First-principles data

At the r²SCAN+rVV10 level, the etch step (*NH)SiF(CH3)2 + HF(g) + H2O(g) → *NH2 + H2O(g) + SiF2(CH3)2(g) (HF breaking the last Si-N back bond, with H2O as the proton's relay) on α-cristobalite SiO2(101) with 4.9 single silanols per nm² (1.63 nm² cell) (remark: not checked against measurements) shows a ΔE_ads of the co-adsorbed reactant pair (negative if favorable) of -1.41 eV, a ΔE (separated reactants → separated products) of -0.59 eV, a ΔE_rxn from isolated reactants to adsorbed products (before desorption) of -1.56 eV and an energy to remove the two co-adsorbed product molecules to the gas phase of 0.96 eV.
At the r²SCAN+rVV10 level, the etch step (*N)3Si(NH2) + HF(g) + HF(g) → (*N)3SiF + HF(g) + NH3(g) (HF replacing NH2, with a second HF as the proton's relay) on (10-10) surface of β-Si3N4 terminated by NH2 (4.5 nm⁻²) and NH (4.5 nm⁻²) (A_cell = 1.32 nm²) (remark: not checked against measurements; a proton is already shared or passed in the adsorbed state) shows a ΔE_ads of the co-adsorbed reactant pair (negative if favorable) of -1.98 eV.